First-principles data

formula	case	theory	remark	total energy referenced to the bulk P42/mnm rutile phase and isolated O<sub>2</sub> molecules (T = 0 K) [meV per cation]	energy of the parent bulk crystal relative to bulk rutile (P42/mnm) [meV per cation]
a free-standing (100) film of 6 cation layers cut from brookite (Pbca) TiO2	indexed on a 9.2 × 5.4 × 5.1 Å cell, with 1 × (O added as a peroxide) on each face per 28 Å² cell	HSE06 on r2SCAN+rVV10 geometries	not checked against measurements; these methods wrongly put other TiO2 phases below rutile	352.8	-41.7